ordered Sn0.25Si0.75 (space group P-4m2) by PBEsol -> lowest optical phonon frequency at Γ (imaginary shown as negative) 88.47 cm^-1
Ga2Al3As5 (space group R3m) by r²SCAN+D3(BJ) -> V/N 22.5 Å3/atom
YScAlN3 (space group Imm2) by GW (G₀W₀@PBE) -> calculated direct band gap 2.008 eV
NaLiNb2O6 (space group R3) by PBE -> a-axis length 5.393 Å, c 14.01 Å, density 4.402 g cm⁻³, mean nearest-neighbour distance 1.960 Å, distance from oxygen to the closest atom in its first coordination shell 1.885 Å, maximum first-shell bond length around oxygen 1.886 Å